r²SCAN+rVV10 gives one Cs atom on free-standing pristine monolayer InSe (where it lands) a Bader partial charge of cesium of 0.89 e and a shortest Cs-Se distance of 3.55 Å.